Calculated properties

Crystal & Method & Remark & Reaction enthalpy at 298 K [eV] \\
\hline
reaction NiCp(NO)(g) + 22/5 O2(g) → Ni(s) + 4 CO2(g) + CO(g) + 17/10 H2(g) + 1/2 N2(g) + 4/5 H2O(g) & ωB97M(2) with measured sublimation enthalpies & the same calculation in ωB97M-V missed its lab check & -20.20 \\
reaction 2 Ni(PF3)4(g) + 27 AlH3(N(CH3)3)(g) → Ni2Al3(s) + 24 AlF(g) + 27 N(CH3)3(g) + 57/2 H2(g) + 8 PH3(g) & ωB97M-V with measured sublimation enthalpies and rev-vdW-DF2's formation energy of the solid & this method missed its lab check & 14.91 \\
reaction ScCp3(g) + 3 Al(C2H5)3(g) → Al3Sc(s) + 3 CpH(g) + 9 C2H4(g) + 3 H2(g) & CCSD(T) with measured sublimation enthalpies and rev-vdW-DF2's formation energy of the solid & - & 8.59 \\
balanced reaction TiF4(g) + 16/3 SiH4(g) → TiSi2(s) + 1/3 SiHF3(g) + 3 SiH3F(g) + 6 H2(g) & CCSD(T) with measured sublimation enthalpies and rev-vdW-DF2's formation energy of the solid & - & -2.03 \\